First-principles data

1. TeSeO4 in Ima2, N(O) defect: the study of a defect (r2SCAN, along one configuration coordinate) defect electron-phonon coupling strength (Huang-Rhys S) 20.5, room-temperature linewidth of the acceptor emission band 0.62 eV
2. sodium metaphosphate in I41/a, element: Na: r²SCAN binding energy Eb of the least strongly bound sodium atom 6.10 eV, deintercalation potential of the least strongly bound Na atom 6.10 V, effective volume of the most weakly bound Na atom -4.6 Å3, change in total magnetic moment of the cell on removing one Na atom 1 Bohr magnetons, initial Na extraction voltage 6.10 V
3. Ba6Cu4Sc3InO10Se4 in Amm2: r²SCAN density 6.12 g/cm3, energy relative to competing phases -11 meV atom⁻¹, cohesive energy 5.33 eV/atom
4. ReAl2 (001) in Immm: r²SCAN workfunction 3.39 eV
5. NaW2N3 in P63/mmc: r²SCAN density 11.36 g/cm3, cohesive energy 5.89 eV/atom, density of states at the Fermi energy 0.138 per eV per atom
6. NdZnAl3 in I4mm: r²SCAN (remark: 4f moments left out) total magnetic moment per atom 0.00 μB per atom
7. sulvanite-type copper tantalum telluride: r2SCAN+rVV10 cell volume per atom 25.7 Å³/atom
8. Ga15Al16Ge2As31 in R3m: r2SCANh calculated energy band gap 0.83 eV